Calculated properties

According to r²SCAN, a lithium interstitial defect in diamond cubic silicon (Fd-3m) (in the energetically most favorable arrangement on its migration route) (remark: this method missed its lab check) has a relaxation volume for q = +1, EF at the VBM of 6.4 Å3 and a relaxation volume at charge +1, Fermi level at the bottom of the conduction band of 3.6 Å3.
According to HSE, a complex of a fluorine interstitial defect and a hydrogen interstitial defect in monoclinic zirconium oxide (most favourable atomic arrangement for each defect charge) (remark: not checked against measurements) has a relaxation volume for q = +1, EF at the VBM of 1.6 Å3 and a relaxation volume at charge +1, Fermi level at the bottom of the conduction band of 1.1 Å3.
At the r²SCAN level, one C atom captured by the N monovacancy in tantalum mononitride (P-6m2) (C in 6-fold Ta coordination) (remark: rough, from a coarse k-mesh) shows a relaxation volume ΔV_rel of 1.5 Å3.
At the GGA-PBEsol level, a helium interstitial defect in HZO (Pc) (ordered phase of the alloy, lowest-energy point on the hopping path) (remark: a rival form or path lies close; not checked against measurements) shows a relaxation volume in charge state 0 of 4.2 Å3.